DFT results

Germanium replacing mercury (Ge_Hg) in zinc-blende HgS (on 1 of 16 sublattice sites) was studied in HSE06, where its substitution energy equals 0.83 eV.